With DFT-PBEsol, we obtain for WCoNi<sub>6</sub> (P4/mmm) a DOS near E<sub>F</sub> (about ±0.2 eV) of 1.324 states/eV per atom, a near-E<sub>F</sub> spin polarization of -68.36 % and a largest on-site spin moment of 1.778 Bohr magnetons. With hybrid DFT (HSE06), we obtain for Pb<sub>3</sub>Mg<sub>2</sub>Se<sub>2</sub>Te<sub>3</sub> (R3m) a calculated energy gap of 1.02 eV. With DFT-PBEsol, we obtain for MgNb<sub>2</sub>Pt<sub>9</sub> (P4/mmm) an atomic volume of 15.3 A^3/atom. Calculations on MgZn<sub>2</sub>Te<sub>3</sub> (Cm) with MACE-MPA-0 (machine-learned potential) yield a configurational energy (Cc ordering taken as zero) of 2.907 meV/atom. Calculations on CTe<sub>2</sub> (P4<sub>2</sub>/mnm) with DFT (LDA) yield a calculated lowest direct bandgap of 1.227 eV. With SevenNet-l3i5 (machine-learned potential), we obtain for UAsSe (I4/mmm) a lowest ω<sub>opt</sub>(Γ) (< 0 if imaginary) of 56.88 cm^-1. With DFT (LDA), we obtain for V<sub>3</sub>Pd<sub>7</sub> (C2/m) (without spin polarization) a DOS near E<sub>F</sub> (about ±0.4 eV) of 1.179 states/eV per atom. Calculations on BaZrTiO<sub>5</sub> (C2/c) with DFT (r2SCAN) (remark: doubtful) yield a m<sub>e</sub>* of 1.08 m₀. With PET-OMAD-S (machine-learned potential), we obtain for V<sub>4</sub>PbSiN<sub>2</sub> (P2/m) (remark: without LO-TO splitting) a maximum zone-center phonon frequency (no LO-TO splitting) of 677 cm^-1. With B1WC, we obtain for Au<sub>3</sub>Cu<sub>3</sub>P<sub>2</sub>S<sub>8</sub> (P1) a calculated lowest direct bandgap of 2.691 eV. Calculations on InGaSSe<sub>2</sub> (P3m1) (in the InSbSSe<sub>2</sub> lattice) with DFT (r2SCAN) yield a calculated lowest direct bandgap of 0.741 eV. Calculations on ZrTi<sub>2</sub>Pt (Ama2) (in the Ti<sub>2</sub>VPt lattice) with r2SCAN+rVV10 yield a DOS near E<sub>F</sub> (about ±0.2 eV) of 1.025 states/eV per atom. Calculations on BaZrV<sub>2</sub>O<sub>8</sub> (P-3m1) with BLYP (remark: doubtful: it includes the strain energy of another functional's geometry) yield a formation energy of -3.02 eV per atom. With PET-MAD-S 1.6 (machine-learned potential), we obtain for Mo<sub>2</sub>W<sub>5</sub> (R-3m) (in the Ta<sub>2</sub>W<sub>5</sub> lattice) a VRH shear modulus G of 102.9 GPa, a Young's modulus (Voigt–Reuss–Hill average) of 264.5 GPa, a C<sub>11</sub> of 341.9 GPa, a C<sub>12</sub> of 136.6 GPa, a C<sub>13</sub> of 140.6 GPa and a C<sub>33</sub> of 329.9 GPa. Calculations on Ga<sub>8</sub>N<sub>4</sub>P<sub>2</sub>SbAs (Cm) with PET-OMat-S (machine-learned potential) yield a lowest ω<sub>opt</sub>(Γ) (< 0 if imaginary) of 17.08 cm^-1. With hybrid DFT (HSE06), we obtain for LaMoN<sub>3</sub> (Ama2) a calculated lowest direct bandgap of 1.920 eV and an optical transition energy (median) of 5.979 eV. Calculations on C13H10N4O5 (C2) with r2SCAN+D3(BJ) yield a minimum first-shell distance around O of 1.223 Å and a d<sub>max</sub> from O to its first coordination shell of 1.233 Å. Calculations on Sc<sub>4</sub>PtAuAg<sub>6</sub> (I4mm) with DFT-PBEsol yield a bulk modulus K of 115 GPa. Calculations on C<sub>14</sub>H<sub>12</sub>O<sub>8</sub>S<sub>4</sub> (P-1) with DD-r2SCANH yield a calculated energy gap of 2.77 eV. With SevenNet-0 (machine-learned potential), we obtain for CePtSi (P6<sub>3</sub>/mmc) a bulk modulus K of 110 GPa. Calculations on Ga<sub>4</sub>B<sub>3</sub>As<sub>7</sub> (R3m) (biaxially strained by -1% in the (0001) plane) with hybrid DFT (HSE06) yield an ε<sub>zz</sub> (z normal to the (0001) plane) of 0.360 %. Calculations on CoIn<sub>2</sub>TiO<sub>6</sub> (R3) (biaxially strained by +1.5% in the (0001) plane) with hybrid DFT (HSE06) yield a largest on-site spin moment of 2.711 Bohr magnetons. With r2SCAN+rVV10, we obtain for La<sub>2</sub>NiZrO<sub>6</sub> (R-3) (in the La<sub>2</sub>NiTiO<sub>6</sub> lattice) a net magnetic moment μ of 0.20 μB/atom. Calculations on SrPbMo<sub>2</sub>O<sub>8</sub> (I-4) (ε_[001] = +0.8%, uniaxial) with DFT-PBEsol yield an energy difference ΔE with respect to the unstrained lattice of 0.136 meV/atom and a uniaxial stress σ (positive in tension) of 0.574 GPa.